{"formula": "O vacancy with 2 Al substituting for 2 neighboring Hf near the a-HfO2/a-SiO2 interface", "case": "depth in a-HfO2 = 1.2 Å, relative to interface 1", "xc": "HISS", "remark": "one site in one model; a metastable level in HSE06; the glass itself may hold the carrier; a nearby site is lower; a lower state of another sort isn't counted; includes a wider rearrangement of the stack; the same calculation in HSE06 missed its lab check", "transition level above valence band of amorphous HfO2 (-1/-2) [eV]": 5.41}